DFT results

orthorhombic NiRuMoW in Pmm2, #25 / LDA (remark: doubtful: it includes the strain energy of another functional's geometry) / enthalpy of formation 0.04 eV atom⁻¹
tetragonal AuCuSr4As2 in P4/mmm, #123 / MACE-MPA-0 (machine-learned potential) / bulk elastic modulus 34 GPa
hexagonal Pt2Ge in P63/mmc, #194 / HSE06 (remark: doubtful: it includes the strain energy of another functional's geometry) / enthalpy of formation -0.38 eV atom⁻¹
cubic VK3Te4 in I-43m, #217 / HSE06 / unit-cell edge length a 8.522 angstrom / mass density 3.642 g/cm^3 / average nearest-neighbor distance 2.865 angstrom
monoclinic AuPd8Ge2 in C2/m, #12, under biaxial strain of +3% in the (001) plane, other dimensions fixed / r2SCAN / near-Fermi-level density of states (DOS, window half-width ≈ 0.4 eV) 0.448 states/eV per atom / avg. in-plane stress (+ = tension) 7.837 GPa
orthorhombic MoNb2O8 in Cmm2, #35, cell parameters taken from V2MoO8 / SCAN / theoretical Eg 1.79 eV
Mn2Fe5Zn in I4/mmm / r2SCAN (remark: doubtful: it relaxed to a cell whose proportions differ from the given one's by over 8%) / bulk elastic modulus 131 GPa
monoclinic Sn8PdCuLa4 in Cm, #8 / r2SCAN / theoretical Eg 0.00 eV